Computed values

[rev-vdW-DF2] Zn–C2H5 bond cleavage in adsorbed Zn(C2H5) to give adsorbed fragments on W(110): transition-state Zn–C bond length for the bond being broken = 2.23 Å, magnitude of the imaginary frequency at the transition state in the rigid-slab approximation = 46 cm^-1, Bader charge on the adsorbate in the transition state (net) = -0.33 e, zero-point energy contribution to the forward activation barrier = -0.05 eV
[rev-vdW-DF2] reaction Zn(C2H5)(dmap)* → Zn(dmap)* + C2H5* on Cu(111), dmap: 1-dimethylamino-2-propoxide: transition-state Zn–C bond length for the bond being broken = 2.46 Å, magnitude of the imaginary frequency at the transition state in the rigid-slab approximation = 115 cm^-1, Bader charge on the adsorbate in the transition state (net) = -0.09 e, zero-point energy contribution to the forward activation barrier = -0.01 eV